{"compound": "(100)-oriented Ga₃N₂P surface", "space_group": "Imm2", "system": "5.1 Å thin film", "method": "r²SCAN+D3(BJ)", "ionization potential (IP) [eV]": 5.55}
{"compound": "Nb5Se4", "space_group": "I4/m", "system": "(110) surface, 7.0 Å film", "method": "DFT-r2SCAN", "vacuum work function [eV]": 3.59}
{"compound": "Y₂Cu₂Ga", "space_group": "Cmmm", "method": "SevenNet-l3i5 (machine-learned potential)", "incompressibility [GPa]": 64}
{"compound": "Na₃WO₃F₃", "space_group": "R3", "method": "PET-MAD-S 1.6 (machine-learned potential)", "Voigt–Reuss–Hill shear modulus [GPa]": 27.83, "Young's modulus E in the Hill approximation [GPa]": 70.77, "elastic modulus C11 [GPa]": 96.50, "elastic modulus C12 [GPa]": 38.45, "elastic modulus C13 [GPa]": 31.90, "elastic modulus C33 [GPa]": 72.87}
{"compound": "K₃AuSn₄", "space_group": "Pmmn", "system": "neutral missing Sn atom (site 2 of 2), periodic cell with 32 atoms", "method": "DFT-r2SCAN", "remark": "doubtful: the moment doesn't fit the electron count, so bands are partly filled on this k-mesh", "total magnetic moment per cell [Bohr magnetons]": 0.667, "maximum spin magnetic moment on a single atom [Bohr magnetons]": 0.072}
{"compound": "Sc₂HfPd₃Ge₃", "space_group": "Amm2", "method": "DFT-PBEsol", "lowest q = 0 optical phonon frequency ν_opt (minus sign if imaginary) [1/cm]": 62.35}
{"compound": "LaNi2Ga", "space_group": "R-3m", "system": "Fe substituting for Ni, 1 in 16", "method": "DFT-HSE06", "density of states within about 0.4 eV of the Fermi energy [states/eV per atom]": 0.503}
{"compound": "CuRhSiS₄", "space_group": "Imma", "method": "DFT-HSE06", "theoretical max. energy gap near EF [eV]": 1.809, "theoretical HOMO-LUMO energy gap ΔEHL [eV]": 1.809}
{"compound": "Si₃GeSn₂", "space_group": "P3m1", "system": "neutral antisite Si on the Sn sublattice (site 4 of 4), periodic cell with 36 atoms", "method": "DFT-r2SCAN", "density of states within about 0.4 eV of the Fermi energy [states/eV per atom]": 0.163}
{"compound": "MgIrZn", "system": "(110)-oriented film, roughly 9 angstroms thick", "method": "DFT-PBEsol", "density of states within about 0.2 eV of the Fermi energy [states/eV per atom]": 0.603}
{"compound": "β-ZnP₂", "space_group": "P2₁/c", "system": "Hg-on-Zn substitution (site 2 of 2), on 1 of 16 sublattice sites", "method": "DFT-HSE06", "remark": "doubtful: the cell isn't fully relaxed", "substitutional energy [eV]": 0.90}
{"compound": "VTe3", "space_group": "P21/m", "system": "sheet, 1 layer", "method": "PBEsol+DMFT", "maximum PM-phase persistent d-shell moment [Bohr magnetons]": 0.961, "largest instantaneous d-electron local moment [Bohr magnetons]": 2.086, "QP mass enhancement": 2.013}
{"compound": "TiVW₄N₆", "space_group": "Pm", "system": "S-on-N substitution (site 4 of 6), on 1 of 12 sublattice sites", "method": "DFT (LDA)", "density of states within about 0.4 eV of the Fermi energy [states/eV per atom]": 0.455}
{"compound": "IrNi3", "space_group": "P4/mmm", "system": "(110) surface, 11.0 Å film", "method": "DFT-PBEsol", "vacuum work function [eV]": 5.26}
{"compound": "α-FeSi₂", "method": "PBEsol+SOC", "density of states within about 0.4 eV of the Fermi energy [states/eV per atom]": 0.419}
{"compound": "Hf₂NbZr₃GeSi₂", "space_group": "Amm2", "method": "DFT-r2SCAN", "remark": "doubtful: the cell and its end members may not have kept one structure", "mixing energy relative to Hf₃Zr₃GeSi₂ and Nb₃Zr₃GeSi₂ in the P-62m structure [meV per atom]": -12.22}